DFT results

crystal  case  method  d(N–C) at the TS (bond cleaved) [Å]  lower bound on the TS imaginary frequency [1/cm]
unpassivated W(110) surface  reaction NMe2* → NMe* + CH3* (ligand's decomposition on a metal; following HNMe2 → NMe2* + H), 1.13 nm² cell  r²SCAN+rVV10  1.97  630